First-principles data

HSE06+SOC run on GaAs/Al₀.₅₆₂₅Ga₀.₄₃₇₅As₀.₆₂₅P₀.₃₇₅ heterojunction, coherently strained to (001)-oriented GaAs finished: CBO (Al₀.₅₆₂₅Ga₀.₄₃₇₅As₀.₆₂₅P₀.₃₇₅ − GaAs) = 0.141 eV, VBO (GaAs − Al₀.₅₆₂₅Ga₀.₄₃₇₅As₀.₆₂₅P₀.₃₇₅) = 0.448 eV, theoretical band gap of GaAs = 1.30 eV, theoretical band gap of Al₀.₅₆₂₅Ga₀.₄₃₇₅As₀.₆₂₅P₀.₃₇₅ = 1.89 eV
HSE06+SOC run on In₀.₁₈₇₅Al₀.₈₁₂₅As/Al₀.₁₈₇₅Ga₀.₈₁₂₅As₀.₈₁₂₅Sb₀.₁₈₇₅ heterojunction, coherently strained to (001)-oriented GaAs finished: CBO (Al₀.₁₈₇₅Ga₀.₈₁₂₅As₀.₈₁₂₅Sb₀.₁₈₇₅ − In₀.₁₈₇₅Al₀.₈₁₂₅As) = 0.0265 eV, VBO (In₀.₁₈₇₅Al₀.₈₁₂₅As − Al₀.₁₈₇₅Ga₀.₈₁₂₅As₀.₈₁₂₅Sb₀.₁₈₇₅) = -0.606 eV, theoretical band gap of In₀.₁₈₇₅Al₀.₈₁₂₅As = 1.85 eV, theoretical band gap of Al₀.₁₈₇₅Ga₀.₈₁₂₅As₀.₈₁₂₅Sb₀.₁₈₇₅ = 1.27 eV